Simulation summary

HISS + transition-state theory with r²SCAN prefactors run on interstitial H in amorphous InGaZnO4 (cooling rate of 270 × 10¹² K/s), N = 168 atoms, sample 6 (remark: a learned potential made the glass; the activation energy is too high, to judge by measurements) finished: activation energy of the defect's diffusivity (charge +1, 100 to 400 °C) = 1.48 eV, log10 of the diffusivity's Arrhenius prefactor in cm²/s (charge +1, 100 to 400 °C) = -1.4